DFT results

Formula & Space group & Case & Method & Remark & Result \\
\hline
an isolated pair of neutral H and Kr atoms & - & lowest electronic state found, spin-unrestricted & scalar-relativistic r²SCAN & - & ⟨S**2⟩ at r = 2 Å 0.75; ⟨S**2⟩ at r = 2.2 Å 0.75; ⟨S**2⟩ at r = 2.4 Å 0.75; ⟨S**2⟩ at r = 2.6 Å 0.75 \\
parallel-stacked PtS2 (top)/HfS2 (bottom) bilayer in the AbC AbC configuration & - & bottom-up stacking notation, uppercase anions, strained into a commensurate 1×1 cell & HSE06-D3(BJ) on r²SCAN+rVV10 geometries & not checked against measurements & electrostatic potential of the top vacuum region relative to the bottom one -100.4 mV \\
pristine α-Al2O3(0001) & - & surface Al atom (bonded to 3 O, and to Br of the adsorbate; 0.4 Å above the adsorbate-free surface's top heavy atom; one of 3 alike) beside reacted SiBr4 (split into Br3Si (on Al and O) and Br (on Al)), at a coverage of 0.73/nm² & r²SCAN ΔSCF on r²SCAN+rVV10 geometries & its lab check passed, but had no case like this; other products may be lower & Al 2p3/2 binding energy shift relative to the substrate peak 0.52 eV; Al 2p3/2 CLS in the initial-state approximation, relative to the substrate peak 0.36 eV; final-state (screening) contribution to the Al 2p3/2 binding energy shift from the substrate line 0.16 eV \\
gas-phase dissociative electron attachment e⁻ + MoCl2(NMe2) → MoCl2⁻ + NMe2 & - & - & CCSD(T)//ωB97X-D3(BJ) & not checked against measurements & thermodynamic energy threshold E_thr at 0 K 1.07 eV \\
freestanding (011)-oriented Hf0.5Zr0.5O2 thin film 8 cation layers thick, cut from the ferroelectric orthorhombic Pca2_1 phase & - & c-axis polarization, alternating hafnium and zirconium planes, H2O uptake of 1 per 37 Å² per side & r²SCAN+rVV10 & not checked against measurements; it may have no barrier to the lower form; sensitive to the arrangement of H; only metastable; the k-mesh can miss a band edge & ionization energy at the positive polar face 5.30 eV; ionisation energy I of the surface with negative bound charge 7.30 eV; Eea (positively polarised face) 2.04 eV; P− surface electron affinity 4.05 eV; calculated Eg (counting any surface states) 3.3 eV \\
third intermediate in the aqueous cleavage of the Ge-O bond of Ge(OH)F2-OGe(OH)3 (a cluster model of GeO2) by HF & - & 3 further explicit waters, etchant at 1 mol/L, associative path; at this point: adduct & ωB97M-V/SMD//B3LYP-D4 & - & Wiberg bond index (WBI) for the Ge-O bond to the departing group 0.39; net atomic charge of the germanium centre from intrinsic atomic orbitals 1.83 e; partial charge on the leaving oxygen from intrinsic atomic orbital analysis -0.78 e \\
a-InGaZnO4 (low density, 5.24 g/cc) & - & O atom (bonded to 1 Ga and 3 Zn; 3.22 Å from the defect) at an O vacancy holding one H (charge -1; as H on metal; the missing O was bonded to 1 Ga and 2 Zn; nearest metals Zn at 1.3 Å, Zn at 1.6 Å, Ga at 1.7 Å, In at 3.1 Å and Zn at 3.5 Å) & HSE06 on r²SCAN geometries & such values missed their lab check; a learned potential made the glass; metals trap two of the electrons, and in HSE06 such forms are almost never as stable as charge +1; the sign means little, as η is near 1 & ¹⁷O quadrupole coupling constant (C_Q) -1.98 MHz \\
gas-phase silylation Al(CH3CH(CH3)O)(CH3)2 + Si2H6 → Al(SiH3)(CH3)2 + SiH3OCH(CH3)2 & - & - & r²SCAN-D4//ωB97X-D3(BJ) & not checked against measurements & enthalpy change from reactants to products at 298 K 59.1 kJ mol⁻¹ \\
AlN(0001) with every outermost Al singly capped (NH2:NH3 = 3:1), following NH2 → Cl ligand exchange at 9.0 nm⁻² & - & removal of one surface atom as AlCl3(g), 1.00 nm² surface cell & HSE06//r²SCAN+rVV10 & not checked against measurements; an upper bound; the polar slab has an unscreened field & energy required for removal at the least strongly held site found, any ligands being taken from the surface 3.59 eV \\
adsorbate-free β-Si3N4(0001) & - & Al atom (bonded to 3 N of the surface) of reacted AlMe3 (split into Al (on N) and 3 × CH3 (on Si)), at a coverage of 0.67/nm² & HSE06 ΔSCF on r²SCAN+rVV10 geometries & its lab check passed, but had no case like this; the surface is metastable, as it has a lower form; its calibration, in a metal, may not carry over; other products may be lower & Al 2p3/2 BE (vs. E_vac of the adsorbate-free surface, one-point calibration to experiment) 80.29 eV \\
gaseous cyclo[CHCHCHCHCHCHCHCH] & - & partial pressure 10 Pa in 100 Pa of N2 & unimolecular rate theory on r²SCAN-D4//PBE0-D3(BJ) & the same calculation in ωB97M-V missed its lab check on main-group rates; faster routes may be missing & log10 of the upper-bound overall first-order rate of one-step unimolecular decomposition in s⁻¹ at 100 °C -33.6; log10 of the upper-bound overall first-order rate of one-step unimolecular decomposition in s⁻¹ at 200 °C -22.8; log10 of the upper-bound overall first-order rate of one-step unimolecular decomposition in s⁻¹ at 300 °C -15.7; log10 of the upper-bound overall first-order rate of one-step unimolecular decomposition in s⁻¹ at 400 °C -10.7; conservative (lower-bound) decomposition temperature, total one-step unimolecular rate of 0.01 s⁻¹ 695 °C \\
amorphous In-Ga-Zn-O (In:Ga:Zn = 2:1:2) & - & O atom (bonded to 2 In and 2 Zn; 3.43 Å from the defect) at an O vacancy holding one H (charge -1; as H on metal; the missing O was bonded to 3 In and 1 Ga; nearest metals Ga at 1.6 Å, In at 2.2 Å, In at 2.4 Å, In at 2.5 Å and Ga at 3.4 Å) & HSE06 on r²SCAN geometries & such values missed their lab check; a learned potential made the glass; the structure isn't a minimum in HSE06; it may ionize in a larger cell; metals trap two of the electrons, and in HSE06 such forms are almost never as stable as charge +1 & ¹⁷O quadrupole coupling constant (C_Q) 2.51 MHz \\
zinc-blende GeSi & F-43m & Au atom occupying a Si lattice site, modeled as ordered, q = -1 defects at 1E20/cm³, no phonon scattering by electrons or holes & r²SCAN + T-matrix and Boltzmann transport & this method missed its lab check on dopants that give free carriers; rough, as its electronic state depends on the k-points; the real, disordered material conducts heat much less well; sensitive to a small gap between the defect's levels & mode-averaged phonon-defect scattering rate at 0.5 THz with only the interatomic force constants (IFCs) perturbed 0.13 ns⁻¹; mode-averaged phonon-defect scattering rate at 1 THz with only the interatomic force constants (IFCs) perturbed 2.9 ns⁻¹; mode-averaged phonon-defect scattering rate at 1.5 THz with only the interatomic force constants (IFCs) perturbed 35 ns⁻¹; mode-averaged phonon-defect scattering rate at 2 THz with only the interatomic force constants (IFCs) perturbed 200 ns⁻¹; mode-averaged phonon-defect scattering rate at 3 THz with only the interatomic force constants (IFCs) perturbed 110 ns⁻¹; mode-averaged phonon-defect scattering rate at 4 THz with only the interatomic force constants (IFCs) perturbed 76 ns⁻¹ \\
bare W(110) surface & - & dimethylbis(methylcyclopentadienyl)hafnium adsorbed on a full inhibitor layer of aniline (bound by aniline → C6H6N* + ½ H2; 2.0 per nm²), less one molecule per cell,, 1.48 nm² supercell & rev-vdW-DF2//r²SCAN+rVV10 & not checked against measurements & adsorption energy of the intact molecule, negative when bound -0.97 eV \\
SiCl2I2 adsorbed on the Si-terminated TiSi(210) surface (b < c < a) & - & - & rev-vdW-DF2 & an adsorbate has partly split; some starts fell apart, so it may be short-lived & shortest Cl–Ti bond length between adsorbate and surface 2.53 angstrom; shortest bond from adsorbate Si to surface Si 2.43 angstrom; shortest I–Ti bond length between adsorbate and surface 2.89 angstrom; shortest I–Si bond length between adsorbate and surface 3.13 angstrom; longest Cl-Si bond length in the adsorbate 2.24 angstrom; longest Si-I bond length in the adsorbate 3.09 angstrom \\
p-OSG (SiCOH) with 2 CH3 per 3 Si (cell composition Si27C18O45H54) & - & one CO molecule, static geometry at the minimum-energy site of one simulation cell, centre 2.65 Å from the closest atom of the guest-free glass, closest contact O···H = 2.78 Å & r²SCAN+rVV10 & the glass is a bond-switching model & ω_harm of the guest (highest mode, fixed host) 2180 1/cm; 2nd highest guest harmonic frequency in the frozen-host approximation 110 1/cm; guest harm. vib. freq. (3rd highest, glass fixed) 80 1/cm; 4th highest harmonic normal-mode frequency of the gas species with the glass network fixed 80 1/cm; 5th highest harmonic normal-mode frequency of the gas species with the glass network fixed 60 1/cm; 6th highest harmonic normal-mode frequency of the gas species with the glass network fixed 30 1/cm \\
GaN & - & Ir interstitial defect, total magnetic moment 1 μB for q = 0 and 0 μB for q = -1 & DD-r²SCAN + one-dimensional multiphonon theory with HSE06 coupling & other routes probably dominate; such values missed their lab check badly, and real capture can be far faster & direct non-radiative multiphonon capture cross-section for electrons at 300 K, defect initially in charge state 0 1.4e-17 cm² \\
initially bare monoclinic ZrO2(-111), after adsorbing 3.0 HF per nm² & - & 1.33 nm² cell & r²SCAN+rVV10 & a rebuilt layer, which a real surface needn't reach; from a provisional projection & mean F-Zr ICOHP for added fluorine bonded to 1 Zr -4.73 eV; average covalent bond order ICOBI between F and Zr for newly added F bonded to 1 Zr 0.55 \\
a-In-Ga-O (cation ratio In:Ga = 1:1) & - & In atom (bonded to 6 O at 2.10 to 2.36 Å) (the lower in coupling of 2 such), melt-quench model no. 3, without defects & HSE06 on r²SCAN geometries & such values missed their lab check, which had only other elements; a learned potential made the glass & ¹¹⁵In NQCC (C_Q) 77 MHz \\
gas-phase dissociation SiMe(OMe) → SiMe + OCH3 & - & - & B2GP-PLYP-D3(BJ)//ωB97X-D3(BJ) & not checked against measurements & BDE at 0 K 4.71 eV \\
amorphous In-Ga-Zn-O (In:Ga:Zn = 3:1:2) & - & In atom (neighbours O at 2.03, 2.05, 2.17, 2.19 and 2.43 Å; H at 2.31 Å; nearest metal Zn at 2.91 Å; 2.31 Å from the defect) at interstitial H (charge 0; as H on metal; nearest metals Zn at 1.8 Å, In at 2.3 Å, In at 2.8 Å, Zn at 3.0 Å and Ga at 3.1 Å) & r2SCAN & a learned potential made the glass; the structure isn't a minimum in HSE06; this form is never the stable one in HSE06 & s-projected atomic spin population (PAW sphere) -0.005 electrons; np↑ − np↓ within the atomic PAW sphere -0.001 electrons; on-site d spin population (PAW sphere) 0.006 electrons \\
methylated amorphous SiO2 with 2.8 Si-CH3/nm² and 1.4 OH/nm² (model of SiOCH) & - & reaction O-H* + CoCp2 → O-Co(C5H5)* + CpH (CoCp2 = bis(cyclopentadienyl)cobalt) at a full inhibitor layer of (dimethylamino)trimethylsilane (bound by SiMe3(NMe2) + H* → SiC3H9* + C2H7N; 0.7 per nm²), 1.45 nm² supercell & HSE06-D3(BJ)//r²SCAN+rVV10 & not checked against measurements; one patch of a glass that a learned potential made; the slab may have a lower form & TS energy relative to separated reactants 1.05 eV; surface reaction barrier starting from the adsorbed state 1.72 eV; change in transition-state energy on inhibition, inhibited minus uninhibited, most favourable site on each surface 0.69 eV; reaction energy with the products still adsorbed, referenced to the separated reactants 0.32 eV \\
polar o-Hf0.5Zr0.5O2 with 12.5% of the cations replaced by Al and 3.12% of the O sites left vacant as compensation & - & (111) film, 0% biaxial strain, Hf14Zr14Al4O62 SQS cell, single domain, axis 1 = long axis, axis 3 ∥ P (fluorite reference) & r²SCAN+rVV10 & the polar phase is strongly distorted; a more distorted form of the stress-free polar phase is lower; linear only in small strains & e33 (clamped-ion) 0.49 C m⁻²; ionic contribution to the piezoelectric coefficient e33 -3.82 C m⁻²; clamped-ion elastic stiffness constant c33 447 GPa \\
asymmetric 61.9° grain boundary (1 -5 5)/(-7 -1 1) (Σ17) in A15 Mo3Al & - & - & r2SCAN & may depend on the cell's size & ΔV/A 0.20 angstrom; d_min(Al-Al) 2.52 angstrom; minimum Al-Mo distance 2.49 angstrom; d_min(Mo-Mo) 2.39 angstrom \\